First-principles data

Q: What does HSE06 hybrid DFT give for skutterudite Ge3Ir2S3?
A: The theoretical least direct gap is 1.83 eV.

Task: estimate the r2SCAN meta-GGA result for Ca2NiAlO5 (Ima2).
Answer: bulk modulus 147 GPa